| Crystal | Space group | Functional | Energy above the hull (EAH) [meV/atom] | Atomization energy per atom [eV per atom] | Theoretical density [g/cc] | Total magnetization [μB per formula unit] | Formation enthalpy with spin-orbit coupling [eV per atom] |
|---|---|---|---|---|---|---|---|
| Am3CmZr4O14 | R-3m | r²SCAN | 0.0 | 6.90 | 8.57 | 11 | -3.586 |